DFT results

Compound & Case & Functional & Remark & E_vac − E_VBM [eV] \\
\hline
indium monotelluride & 2D sheet & PBE+D3(BJ) & - & 5.46 \\
Sc₂SeTe₂ & 2D sheet & r2SCAN+rVV10 & doubtful & 5.65 \\
molybdenum disulphide & 2D sheet, bilayer, 180° twist, S on top of S & MS2 & - & 5.88 \\
SnS2 & sheet, two layers, parallel, S over a deeper S & r2SCAN+rVV10 & - & 7.06 \\
InGaS₂ & 2D sheet, parallel-stacked bilayer, S on top of Ga & SCAN & doubtful & 5.88 \\
WSSe & 2D sheet, parallel-stacked bilayer, Se on top of S & LDA+SOC & doubtful & 5.79 \\
CdCl2 & sheet, two layers, parallel, Cl over Cd & HSE06@PBE & - & 8.91 \\
bismuth(III) selenide & 2D sheet, parallel bilayer, Se-on-Se stacking & PBE+D3(BJ) & - & 5.65 \\
indium monoselenide & 2D sheet, bilayer, 0° twist, Se at the hollow site & optB86b-vdW & - & 5.79 \\
InGaSSe & 2D sheet, 2L, θ = 180°, Se-over-hollow registry & r2SCAN+D3(BJ) & doubtful & 5.96 \\
bismuth(III) sulfide & 2D sheet & HSE06@PBE & - & 6.82 \\
MoSeTe & sheet, two layers, turned 180°, Se over Te & HSE06 hybrid DFT & doubtful & 4.50 \\
LuTlPI & 2D sheet & r2SCAN meta-GGA & doubtful & 5.55 \\
ScSbSeTe₂ & 2D sheet & PBE+D3(BJ) & doubtful & 5.63 \\
WSeTe & 2D sheet, 2L, θ = 180°, Te-over-hollow registry & vdW-DF-C09 & doubtful & 5.50 \\
BiSbSe2Te & sheet, two layers, turned 180°, Se over Sb & HSEsol & doubtful & 5.62 \\